Calculated properties

Formula  Case  Functional  Remark  Electronic energy of transition state 3, where the silicon–arsenic bond breaks and hydrogen is transferred, relative to infinitely separated reactants [kJ/mol]
the aqueous cleavage of the Si-As bond of SiH2(OH)-AsH2 (a cluster model of arsenic-doped silicon) by acid hydrolysis with H3O⁺  3 further explicit waters, etchant at 1 mol/L, associative path  ωB97M-V/SMD//B3LYP-D4  this method missed its lab check; the vibrations don't confirm a saddle; probably too high, as the hydronium must stay beside the bond  -1.7